First-principles data

Calculations on atomic F adsorbed on bare Si0.5Ge0.5(100), with buckled dimers (p(2×2)) (areal density of adsorbates: 0.82 nm⁻²) with rev-vdW-DF2//r2SCAN+rVV10 (remark: the same calculation in r2SCAN+rVV10 missed its lab check; one random arrangement of the alloy) yield an E_slab+ads − E_slab − E_ads,free of -5.39 eV and a binding energy relative to ½ F2 (negative = more stable than ½ F2) of -4.21 eV.
With RPA+rSE@PBEsol//r2SCAN+rVV10, we obtain for clean anatase TiO2(101) with adsorbed MoO2Cl2 (intact molecule, surface coverage 0.86 nm^-2) (remark: not checked against measurements; partly dissociated, with a bond stretched by over 18%) an E_slab+ads − E_slab − E_ads,free of -2.16 eV.
Calculations on N2O adsorbed on bare CoSi2(111), ending in a Si-Co-Si trilayer (coverage 0.91 per nm², intact) with rev-vdW-DF2 (remark: not checked against measurements; at best metastable, as a reacted form is lower in r2SCAN+rVV10) yield an E_slab+ads − E_slab − E_ads,free of -1.34 eV.
With r2SCAN+rVV10, we obtain for C2H2 on an otherwise clean Co(0001) surface (intact molecule, surface coverage 1.19 nm^-2) (remark: this method missed its lab check) an E_slab+ads − E_slab − E_ads,free of -3.11 eV.
Calculations on Zr(NEtMe)4 adsorbed on bare Ge(100), with buckled dimers (p(2×2)) (intact molecule, surface coverage 0.39 nm^-2) with rev-vdW-DF2//r2SCAN+rVV10 (remark: the same calculation in r2SCAN+rVV10 missed its lab check) yield an E_slab+ads − E_slab − E_ads,free of -2.07 eV.
Calculations on AlCl3 adsorbed on amorphous HfO2 with 6.7 F per nm² (coverage 0.84 per nm², intact) with r2SCAN+rVV10 (remark: not checked against measurements; one small patch, and a learned potential made the glass; counts from the monomer, though the vapour can be largely dimers; the surface is metastable, as it has a lower form) yield an E_slab+ads − E_slab − E_ads,free of -2.34 eV.
With RPBE//rev-vdW-DF2, we obtain for CH3Cl on W(110) (remark: the same calculation in rev-vdW-DF2 missed its lab check) a chemisorption or physisorption energy (negative if bound) of -0.07 eV and a formation energy referenced to gas-phase CH4, HCl and H2 of 0.87 eV.
Calculations on CO on bare h-La2O3(0001) (intact molecule, surface coverage 0.83 nm^-2) with HSE06-D3//r2SCAN+rVV10 yield an E_slab+ads − E_slab − E_ads,free of -0.32 eV.